Formula; Symmetry; Theory; Volume [Å³/atom]
tetragonal BeCdSnSiP₄; I-4, #82; PET-OMat-S+D3(BJ) (machine-learned potential); 20